At the LAK level, trigonal lanthanum silver oxysulfide (LaAgOS) in P3m1 (P = 0.5 GPa) (remark: doubtful: this method may have relaxed the cell to another structure than the given one) shows a theoretical band-gap energy of 0.39 eV. According to PBEsol, hexagonal iron monoantimonide (FeSb) in P6_3/mmc (magnetic ordering: ferromagnetic) has a near-Fermi-level density of states (DOS, window half-width ≈ 0.4 eV) of 0.918 states/eV per atom, a spin polarisation near the Fermi level of -39.59 % and a maximum local spin moment of 1.328 Bohr magnetons.